Simulation summary

Na2Nb2MoS6 (space group R32, no. 155) by r2SCAN -> formation energy from the elements -1.34 eV per atom
ScZrCr4 (space group I-4m2) by r2SCAN -> formation energy from the elements 0.15 eV per atom
Sc4Nb2Ge3C3 (space group C2/c) by r2SCAN -> formation energy from the elements -0.78 eV per atom
ScFe4B2 (space group Cmmm, no. 65) by r2SCAN -> formation energy from the elements -0.29 eV per atom
(NH4)2Pd(C2O4)2·2H2O (space group P2_1/c, no. 14) by r2SCAN+rVV10 -> formation energy from the elements -0.91 eV per atom
Zr2RhGe (space group Pmc2_1, no. 26) by r2SCAN -> formation energy from the elements -0.87 eV per atom
RbCd3Cl7 (space group C2/m, no. 12) by r2SCAN+rVV10 -> formation energy from the elements -1.55 eV per atom
Sc3Ir2Sn3 (space group P-62m, no. 189) by r2SCAN -> formation energy from the elements -0.80 eV per atom
CaNiOs2O8 (space group Cmmm) by r2SCAN+U -> formation energy from the elements -1.56 eV per atom
NaCaUCl6 (space group P-31c) by r2SCAN+U -> formation energy from the elements -2.35 eV per atom
PbFe3O(PO4)3 (space group P21/m) by r2SCAN+U -> formation energy from the elements -2.16 eV per atom
KIn2PuI6 (space group R3, no. 146) by r2SCAN+U -> formation energy from the elements -1.13 eV per atom
GaH2P3O10 (space group P2_1/c, no. 14) by r2SCAN -> formation energy from the elements -2.08 eV per atom
CaSb2 (space group Cmcm, no. 63) by r2SCAN+rVV10 -> formation energy from the elements -0.73 eV per atom
FeIrB (space group Fdd2) by r2SCAN -> formation energy from the elements -0.20 eV per atom
TaWMn4 (space group P-3m1) by r2SCAN -> formation energy from the elements 0.01 eV per atom
Cu2PtIn (space group P4/mmm) by r2SCAN -> formation energy from the elements -0.24 eV per atom
RbAgH2Cl4 (space group I222, no. 23) by r2SCAN+rVV10 -> formation energy from the elements -1.05 eV per atom
Fe3IrPt6 (space group P2_1/m, no. 11) by r2SCAN -> formation energy from the elements -0.20 eV per atom
Li2TlI2Br (space group P-4m2, no. 115) by r2SCAN+rVV10 -> formation energy from the elements -1.25 eV per atom
YTaFe (space group P4/nmm, no. 129) by r2SCAN -> formation energy from the elements 0.12 eV per atom
GaCr4S8 (space group F-43m, no. 216) by r2SCAN -> formation energy from the elements -0.95 eV per atom
AgMnO3 (space group Cmmm, no. 65) by r2SCAN+U -> formation energy from the elements -1.15 eV per atom
Hg2(HF2)F4 (space group C2/m) by r2SCAN -> formation energy from the elements -1.41 eV per atom
MgCoIn4 (space group I4/mcm, no. 140) by r2SCAN -> formation energy from the elements 0.01 eV per atom
Na3Pb2NbS6 (space group C2/m, no. 12) by r2SCAN -> formation energy from the elements -1.09 eV per atom
La2Co2Cu (space group Immm, no. 71) by r2SCAN -> formation energy from the elements -0.01 eV per atom
Fe2Ge3 (space group R-3c, no. 167) by r2SCAN -> formation energy from the elements 0.20 eV per atom
C17H18O3 (space group P-1) by r2SCAN+rVV10 -> formation energy from the elements -0.17 eV per atom
Sr8CuGa2 (space group C2/m, no. 12) by r2SCAN -> formation energy from the elements -0.14 eV per atom
V2IrGa (space group Immm, no. 71) by r2SCAN -> formation energy from the elements -0.45 eV per atom
Cs3Sb2I6Br3 (space group P-3m1) by r2SCAN+rVV10 -> formation energy from the elements -1.14 eV per atom